clean Mo(110) compared with amorphous SiO2 with an OH density of 4.1 nm⁻², initial uptake of tricarbonyl(trimethylenemethane)ruthenium after the inhibitor acetic acid (100 Pa; a layer with a one-molecule gap in each cell wherever it stays), precursor at 10 Pa by transition-state theory on rev-vdW-DF2//r2SCAN+rVV10 (no better than guessing on published processes) (remark: this method missed its lab check on sticking probabilities; first steps on ideal surfaces, not a film's selectivity; one patch of a glass that a learned potential made; the limits are for a further step that takes 1 s or no time; the reference surface relaxed to a lower form; the slab has a lower form; this approach missed its lab check on selectivity) -> log10 uptake-rate ratio, Mo(110) over SiO2, at 150 °C (lower bound) 6.4, upper bound of log_10(r_Mo(110)/r_SiO2), r = uptake rate, at 150 °C 7.9